Q: What does binary-encounter-Bethe (BEB) theory on Hartree-Fock orbitals with an ωB97M-V threshold give for gaseous C2F4 (name: tetrafluoroethylene)?
A: The peak total electron-impact ionization cross section is 6.67 Å².